DFT results

Crystal & Symmetry & Case & Theory & Result \\
\hline
cubic GaPbBi2 & Fm-3m & - & DFT (LDA) & formation energy 0.14 eV/atom \\
monoclinic ordered In0.6Ga0.4P0.4Sb0.6 & C2 & - & DFT-PBEsol & formation energy -0.14 eV/atom \\
orthorhombic Au2Ag3NiIn2 & Amm2 & - & DFT-PBEsol & frequency of the lowest Γ-point optical mode (negative values denote imaginary frequencies) 45.49 1/cm \\
triclinic C8H6N2O2Se4 & P-1 & at 1.5 gigapascals & r2SCAN+D3(BJ) & volume 11.9 A^3/atom \\